Simulation summary

1. a-InGaZnO₄ at a low density of 4.75 g/cm³, O atom (bonded to 2 Ga and 1 Zn; 3.89 Å from the defect) at an O vacancy (charge +2; the missing O was bonded to 1 In, 1 Ga and 1 Zn; nearest metals In at 2.3 Å, Zn at 2.4 Å, Ga at 2.7 Å, Zn at 2.9 Å and Zn at 3.5 Å): r2SCAN meta-GGA (remark: such values missed their lab check; a learned potential made the glass; includes a lasting rearrangement of the glass; the sign means little, as η is near 1) ¹⁷O quadrupole coupling constant (C_Q) 4.29 MHz, electric-field-gradient (EFG) asymmetry η 0.94